DFT results

DFT-HSE06 run on Ni5Ge3 [P63/mcm], Si substituting for Ge, 1 in 12 finished: density of states within about 0.4 eV of the Fermi level = 0.254 states/eV per atom